| crystal | system | method | remark | energy relative to N on the surface [eV] |
|---|---|---|---|---|
| subsurface interstitial N under the Si/Ti-terminated TiSi(210) surface | axes b < c < a, the most weakly bound atom of an adsorbed layer of 10.3 N atoms/nm² (10 per cell), with the others left on the surface, most stable site up to 2.15 Å deep | RPBE on rescaled rev-vdW-DF2 geometries | the same calculation in rev-vdW-DF2 missed its lab check on pure metals; the layer reconstructs the surface, and other reconstructions may be lower; reference state: metastable, as a structure with one of the layer's atoms under the surface lies lower | -0.05 |
| nitrogen interstitial in the subsurface region of Ru(101̄0) | most favorable subsurface site in the top 2.15 Å for the most weakly adsorbed atom at a coverage of 4.3 N atoms per nm² (3 per supercell), the rest left on the surface | RPBE on rescaled rev-vdW-DF2 geometries | the same calculation in rev-vdW-DF2 missed its lab check on pure metals | 1.63 |
| nitrogen interstitial in the subsurface region of Rh(100) | most favorable subsurface site in the top 2.15 Å for the most weakly adsorbed atom at a coverage of 5.2 N atoms per nm² (3 per supercell), the rest left on the surface | rev-vdW-DF2 | this method missed its lab check on pure metals | 1.37 |
| N occupying an interstitial site under the Si-terminated (101̄1) surface of hex-MoSi₂ | least strongly bound atom of the N adlayer (5.6 nm⁻², 4 per cell), lowest-energy site at a depth of 2.15 to 4.3 Å, other adatoms remaining on the surface | r2SCAN+rVV10 on rescaled rev-vdW-DF2 geometries | the same calculation in rev-vdW-DF2 missed its lab check on pure metals; the layer reconstructs the surface, and other reconstructions may be lower; reference state: metastable, as a structure with another adatom moved lies lower | 2.49 |